| crystal | symmetry | method | effective density of valence states at 300 K [per cm³] | distance to the next valence band of its spin [eV] | distance to the valence top of the other spin [eV] |
|---|---|---|---|---|---|
| BaSrCrSnO6 | F-43m, #216 | r2SCAN+U | 1.9e+20 | 0.37 | 0.44 |
| VCl3·6H2O | P21/c | r2SCAN+U+rVV10 | 2.7e+20 | 0.00 | 1.22 |
| In2ZrF11 | Ibam, #72 | r²SCAN | 3.4e+20 | 0.00 | 0.04 |
| double perovskite Ca2FeReO6 | - | r2SCAN+U | 1.2e+20 | 0.00 | 1.37 |